Calculated properties

Crystal  Method  Total energy change from the initial state [eV]
Si: the Si(001) surface with 6 O added, structure 91d34a  Ours   (PBEsol)  -6.24
HfO2: polar orthorhombic HfO2 with 1 N, 1 Zr and 1 H added, and 1 Hf and 1 O removed, structure d3ce54  Ours   (PBEsol)  0.00
SiO2: α-quartz with 1 B and 2 N added, and 1 O and 1 Si removed, structure 080148  DFT-r2SCAN  -1.69
SiC: 4H-SiC with 3 C, 1 P and 1 H added, and 1 Si removed, in charge state +1, structure adf8a2  Ours   (PBEsol)  -0.26
In2O3: In2O3 with 3 O and 1 H added, in charge state −1, structure f15e6e  Ours   (PBEsol)  -0.29